When the F–N complex (F_O–N_O) in cubic Sc2O3 [Ia-3, No. 206] is calculated with PBE0 (remark: the host may rearrange around F_O–N_O(+5)), the (5+/3+) transition level above the valence band is 1.35 eV.